DFT results

We ran G₀W₀@r²SCAN + r²SCAN relaxation energies on a Sb substitutional on Ga (SbGa) in ordered Ga0.125Al0.875N (Cm, monoclinic) (atomically ordered alloy) (remark: a charge may not be stable; the host's gap may be too narrow; not converged with the cell's size; not checked against measurements) and found that its (+1/0) charge transition level above the VBM is 3.45 eV and its (-1/-2) charge transition level above the VBM is 5.20 eV. When a substitutional Ti dopant (TiSi) in elemental silicon-I (global-minimum configuration found for each charge state) is calculated with DFT-r2SCAN (remark: one charge would lose its carrier to a band), the acceptor ionization energy (0/-1) is 0.79 eV, the pressure coefficient of the (0/-1) charge transition level with respect to the valence band edge is -2 meV/GPa and the rate of change with pressure of E_C − E_T for the (0/-1) level is -15 meV/GPa. In the lab, Si (Fd-3m) shows a defect level above the valence band of 0.26 eV (for Ti, acceptor). We ran DD-RSH-CAM on a P substitutional on Zn (PZn) in zincblende zinc telluride (remark: spin-orbit coupling matters here, and is left out; a charge may not be stable) and found that its (-1/-2) charge transition level above the VBM is 2.09 eV, its (-1/-2) charge transition level below the CBM is 0.72 eV, its (-2/-3) charge transition level above the VBM is 2.18 eV and its (-2/-3) charge transition level below the CBM is 0.63 eV. When a Hg substitutional on Si (HgSi) in 4H-carborundum (global-minimum configuration found for each charge state) is calculated with DFT-HSE06 (remark: not checked against measurements), the acceptor ionization energy (0/-1) is 1.16 eV, the pressure coefficient of the (0/-1) charge transition level with respect to the valence band edge is 4 meV/GPa and the rate of change with pressure of E_C − E_T for the (0/-1) level is -1 meV/GPa.